Simulation summary

(Nd + Ta)-doped rutile TiO2 (16-f.u. cell, Ti sites substituted with 1 Nd and 1 Ta), space group Cm, lowest-energy configuration sampled, fully relaxed at zero pressure, a ≤ b in the parent rutile frame
functional: GGA-PBEsol
remark: not checked against measurements; the rutile cell is partly reconstructed; the rutile cell can't hold a distortion that may lower it; the cell is polar, so this may be a frozen ferroelectric's response; undoped rutile TiO2 comes out much too soft; includes local shifts around the defects
ionic polarization from formal charges: 16.9 μC/cm²